Simulation summary

r²SCAN+rVV10 gives triclinic C12H10ClF3O3 (P-1, triclinic) a mean atoms-in-molecules (AIM) basin volume for C of 8.8 Å3, a mean atoms-in-molecules (AIM) basin volume for H of 6.3 Å3, a mean atoms-in-molecules (AIM) basin volume for O of 15.0 Å3, a mean atoms-in-molecules (AIM) basin volume for Cl of 28.2 Å3 and a mean atoms-in-molecules (AIM) basin volume for F of 15.0 Å3.
r2SCAN predicts that cubic ZrPdAuGa (F-43m, cubic) has a number of electrons in occupied 4s states per Ga atom of 1.2, a band center ε_4s − EF of occupied Ga states of -7.00 eV, a number of electrons in occupied 4p states per Ga atom of 2.5 and a band center ε_4p − EF of occupied Ga states of -3.37 eV.